DFT results

formula	system	theory	remark	result
hydroxylated monoclinic HfO2(-111) slab with a terminal OH density of 2.3 nm⁻² and a bridging OH density of 2.3 nm⁻²	reaction O-[C3H9Si]* + MoO2Cl2 → O-MoOCl2(O[C3H9Si])* at a full inhibitor layer of (dimethylamino)trimethylsilane (bound by SiMe3(NMe2) + H* → SiC3H9* + C2H7N; 3.1 per nm²), less one molecule per cell,, surface cell area 1.31 nm²	ωB97M-V//r2SCAN+rVV10	not checked against measurements; a higher saddle may lie on the way; the reference layer relaxed to a lower form	transition-state energy (relative to the separated reactants) -1.07 eV; activation barrier (from the adsorbed state) 1.02 eV
bare Cu(111)	reaction [C2H5S]* + HfCl4 → Cl* + [C2H5S]HfCl3 at a full inhibitor layer of diethyl disulfide (bound by Et2S2 → 2 C2H5S*; 2.7 per nm²), 1.48 nm² cell	r2SCAN+rVV10	not checked against measurements; from a constrained structure, not a true saddle; the products lie above the transition state; the top may be a constrained point on the way into the layer	transition-state energy (relative to the separated reactants) -0.48 eV
clean Ru(10-10)	reaction MoCl5 → MoCl4* + Cl* at a full inhibitor layer of (dimethylamino)trimethylsilane (bound by SiMe3(NMe2) → SiC5H14N* + ½ H2; 2.2 per nm²), less one molecule per cell,, surface cell area 0.92 nm²	optB88-vdW//r2SCAN+rVV10	not checked against measurements; its electronic state is in doubt; r2SCAN+rVV10's magnetism here may be an artefact	transition-state energy (relative to the separated reactants) -5.36 eV; activation barrier (from the adsorbed state) 0.46 eV; shift of the transition-state energy by the inhibitor (inhibited less uninhibited surface, each at its best site) 1.22 eV; reaction energy (from the separated reactants to the adsorbed products) -5.96 eV
OH-terminated amorphous SiO2 (4.1 OH nm⁻²)	reaction O-[C5H10F3Si]* + MoO2Cl2 → O-MoOCl2(O[C5H10F3Si])* at a full inhibitor layer of (dimethylamino)dimethyl(3,3,3-trifluoropropyl)silane (bound by SiMe2(C2H4CF3)(NMe2) + H* → SiC5H10F3* + C2H7N; 2.1 per nm²), surface cell area 1.45 nm²	HSE06-D3(BJ)//r2SCAN+rVV10	not checked against measurements; an unconfirmed saddle; one patch of a glass that a learned potential made; the slab has a lower form	transition-state energy (relative to the separated reactants) 1.51 eV; activation barrier (from the adsorbed state) 2.06 eV
bare TiN(100) slab	reaction [C12H28NSi]* + Ru(EtCp)2 → EtCp* + [C12H28NSi]Ru(EtCp)* (Ru(EtCp)2 = bis(ethylcyclopentadienyl)ruthenium) at a full inhibitor layer of (dimethylamino)dimethyl(octyl)silane (bound by SiMe2(nOct)(NMe2) → SiC12H28N* + ½ H2; 1.1 per nm²), surface cell area 1.78 nm²	r2SCAN+rVV10	not checked against measurements; from a constrained structure, not a true saddle	transition-state energy (relative to the separated reactants) 4.82 eV
clean W(110)	reaction [C6H5N]H* + Mo(NtBu)2(NMe2)2 → [C6H5N]Mo(NtBu)2(NMe2)* + HNMe2 (Mo(NtBu)2(NMe2)2 = bis(tert-butylimido)bis(dimethylamido)molybdenum) at a full inhibitor layer of aniline (bound by aniline → C6H6N* + ½ H2; 2.7 per nm²), less one molecule per cell,, surface cell area 1.48 nm²	optB88-vdW//r2SCAN+rVV10	not checked against measurements	transition-state energy (relative to the separated reactants) -0.50 eV; activation barrier (from the adsorbed state) 0.85 eV; reaction energy (from the separated reactants to the adsorbed products) -0.99 eV; reaction energy (from the separated reactants to the separated products) -1.53 eV